crystal, symmetry, case, functional, remark, result
α-cristobalite SiO2(101) with single silanols (one OH per surface Si) at 4.9 per nm², -, "reaction O-TaCl4* + AlHMe2 → O-TaHCl3* + AlMe2Cl (ligand swap with a co-reactant; following O-H* + TaCl5 → O-TaCl4* + HCl; the grafted Ta is bonded to one O and one OH of the surface), lateral cell area of 1.63 nm²", r²SCAN+rVV10, not checked against measurements; that state lies past the path's highest saddle, ΔE_ads before reaction (negative if bound) -1.50 eV
amorphous Ga-Zn oxide (Ga:Zn = 1:2), -, "Ga atom (neighbours O at 1.86, 1.88 and 1.95 Å; nearest metal Zn at 2.93 Å; 1.71 Å from the defect) with the most spin in its sphere at an O vacancy with one H 2.1 Å away (charge 0; as H on metal; the missing O was bonded to 1 Ga and 3 Zn; the metals nearest to the vacant site are Ga at 1.7 Å, Zn at 2.1 Å, Zn at 2.4 Å, Zn at 2.4 Å and Zn at 3.3 Å)", LAK on r²SCAN geometries, a learned potential made the glass; it may ionize in a larger cell; this form is never the stable one in HSE06, s-projected atomic spin population (PAW sphere) 0.149 electrons; spin-up minus spin-down p occupancy of the atom's PAW sphere 0.098 electrons; d-orbital spin population in the atom's PAW sphere 0.001 electrons
hexagonal La2O3, P-3m1, "Sb on La's site, charge +1, spin 1/2, about C3v symmetry, nucleus: O with 4 La at 2.35 to 2.48 Å, 3.99 Å from the atom with the most spin", PBEsol on HSE06 geometries, this charge is never the stable one, isotropic ¹⁷O HFCC -1.28 MHz; ¹⁷O dipolar hyperfine coupling T (A∥ = a_iso + 2T) -1.07 MHz; oxygen-17 quadrupole coupling constant (QCC) -0.57 MHz; ∫(ρ↑ − ρ↓) dV over the atom's Voronoi cell 0.011 electrons
gaseous RuMe3, -, name: trimethylruthenium, binary-encounter-Bethe (BEB) theory on G0W0 levels//ωB97X-D3(BJ), not checked against measurements, total ionization cross section at an incident electron energy of 8 eV 0.0452 Å²; total ionization cross section at an incident electron energy of 10 eV 0.753 Å²; total ionization cross section at an incident electron energy of 12 eV 1.96 Å²; total ionization cross section at an incident electron energy of 15 eV 4.24 Å²; total ionization cross section at an incident electron energy of 20 eV 8.35 Å²; total ionization cross section at an incident electron energy of 30 eV 13.6 Å²
"WSi2(112) surface reaction WOF* → WF* + O* (tetragonal structure, Si-terminated slab, 9.6 at./nm² of preadsorbed O)", -, lateral cell area: 1.24 nm², RPBE//rev-vdW-DF2, "this method puts whole depositions too far uphill; the surface itself rearranges; the layer rearranges into a higher form than its reference, and a lower one may exist; the layer rearranges into a lower form than its reference; an adsorbed state may be short-lived; the layer has a lower arrangement that the search missed; the search may have missed a lower arrangement of the layer; may include a further rebuilding of the surface", ΔE of reaction with adsorbates at infinite separation 0.09 eV
amorphous phase of In-Ga-Zn-O with 4:2:3 cation stoichiometry, -, "O atom (neighbours In at 2.07 Å (which has 5 O), In at 2.11 Å (6 O), In at 2.11 Å (4 O); 3.25 Å from the defect) at an O vacancy holding one H (charge 0; as H on metal; the missing O was bonded to 3 In; nearest metals In at 2.0 Å, In at 2.0 Å, In at 2.3 Å, Zn at 2.8 Å and Zn at 3.0 Å)", HSE06 on r²SCAN geometries, not checked against measurements; a learned potential made the glass; it may ionize in a larger cell; this form is never the stable one in HSE06, A_iso(¹⁷O) -64.5 MHz; ¹⁷O HFC tensor principal value of least magnitude -55.9 MHz; intermediate-magnitude principal component of the oxygen-17 hyperfine interaction -56.3 MHz; ¹⁷O hyperfine coupling Azz (largest-magnitude principal value) -81.4 MHz
AlAs (F-43m) with Zn on 6.25% of the Al sites (1.4×10²¹ cm⁻³), -, "periodic array of neutral dopants, at the undoped r2SCAN lattice, no spin-orbit coupling", HSE06 on r²SCAN geometries, not checked against measurements, impurity scattering potential for holes (rms matrix element times cell volume) at q = 0.78 Å⁻¹ and 0.18 eV from the valence band edge 82 eV Å³
AlN, -, "Ge_Al–C_N complex, charge +1, spin 1/2, about Cs symmetry, nucleus: N with 4 Al at 1.86 to 1.91 Å, 3.15 Å from the atom with the most spin, mean of 2 alike", DD-PBE0 on HSE06 geometries, -, isotropic part of the nitrogen-14 hyperfine tensor 2.02 MHz; ¹⁴N anisotropic hyperfine constant b (A∥ = a + 2b) 1.57 MHz; ∫(ρ↑ − ρ↓) dV over the atom's Voronoi cell 0.026 electrons
vitreous LaAlO3, -, "reaction Al-O + CH3OH → Al-OCH3 + H-O of one molecule with one Al-O bond, at one 1.78 Å bond picked for a low transition state and for a low product, with the attacked Al bonded to 4 O, and the leaving O to 3 Al and 1 La at angles of 91°, 92° and 175° to the bond, with the molecule beside it, before it reacts", r²SCAN+rVV10, a learned potential made the glass, internuclear distance r between the attacked aluminum and the leaving oxygen 1.86 Å; Al–O_mol distance at the attacked Al 2.02 Å; separation of the migrating hydrogen from the molecule-derived oxygen 0.99 Å; d(O_leaving–H_transferred) 2.47 Å
clean Si0.25Ge0.75(001)-2×1, -, "band of the Si-H stretch of SiH bonded to two Ge and Si (one mode per cell) at the reacting site after the step BH3(g) → BH2* + H* (at the two atoms of one dimer (bare Si and bare Si)), A_cell = 2.5 nm²", rev-vdW-DF2, the product may have lower forms, harmonic vibrational wavenumber ν̃ 2037 cm^-1
surface step Mo(acac)3* → Mo(CH3C(O)CC(CH3)O)(acac)2* + H* on a slab of Mo(110) carrying 9.1 preadsorbed O atoms per nm², -, "1.75 nm² cell, acac: acetylacetonate", harmonic transition-state theory on RPBE//rev-vdW-DF2, "the barrier may be too high, as the path starts above the reactants' lowest state; may be too fast, as any rise to the separated fragments isn't counted", "log₁₀ of the reaction probability per gas-surface collision at 300 °C, without blocking by the layer -20.8"
Si(110) surface with all other sites capped by H, -, "band of the bend of SiH bonded to three Si (2 modes per cell) beside the reacting site before the step SbH3(g) → SbH2* + H* (at two bonded surface atoms (bare Si and bare Si)), A_cell = 1.3 nm²", rev-vdW-DF2, -, harmonic vibrational frequency (intensity-weighted average) 601 cm^-1
GaN, -, "In_Ga–F_N complex, charge +1, spin 1/2, about Cs symmetry, nucleus: Ga with 4 N at 1.93 to 1.97 Å, 5.52 Å from the atom with the most spin, mean of 2 alike", HSE06, this charge is never the stable one; the isotropic part lacks core polarization, principal value of A(⁶⁹Ga) closest to zero 19.6 MHz; gallium-69 hyperfine parameter along the principal axis of second-strongest coupling 19.8 MHz; principal value of A(⁶⁹Ga) with the greatest magnitude 23.1 MHz
reaction Si3H8* → SiH3SiH2* + SiH3* on Si-terminated CoSi2(111) precovered with 3.4 (EtCp) per nm², -, lateral cell area: 1.49 nm², harmonic transition-state theory on r²SCAN+rVV10//rev-vdW-DF2, "the same calculation in rev-vdW-DF2 missed its lab check on clean surfaces' barriers; the layer has a lower arrangement that the search missed; only an estimate, as no saddle converged", "log10 of the rate constant of the forward reaction in s⁻¹ at 200 °C -18.9; log10 of the rate constant of the forward reaction in s⁻¹ at 300 °C -13.2; log10 of the rate constant of the forward reaction in s⁻¹ at 400 °C -9.1; log₁₀ of the reaction probability per gas-surface collision at 300 °C, without blocking by the layer -26.2"
oxidation of the Al–As bond in the AlAs cluster model AlCl2(H2O)-AsH2 by H2O2 in aqueous solution, -, "3 addl. explicit H2O, 1 M etchant, alt. path (not lowest found), stepwise oxidation", ωB97M-V/SMD//B3LYP-D4, "this method missed its lab check; the metal has fewer neighbors than in many solids, so may react far more easily than its film; the metal may hold too few waters; ωB97M-V's barriers on metals are below measured ones", activation free energy at 25 °C (largest rise from the reactants or any earlier minimum) 49.1 kJ/mol
"Ta-doped InGaZnO4 (R3m, 11.1% of Ga sites substituted, 1.4×10²¹ cm⁻³)", -, "periodically doped crystal, Ga and Zn segregated by layer, neutral dopants in a Cs configuration, cell held at the pristine r2SCAN size and shape, no spin-orbit interaction", r2SCAN, "the same calculation in HSE06 missed its lab check; another form is close in energy, and other methods may prefer it", "rigid-band optical mass m*_opt along c of the undoped crystal at matched electron density 1.01 m_e; optical effective mass for E ⊥ c (pure host, rigid bands, equal electron count) 0.540 m_e"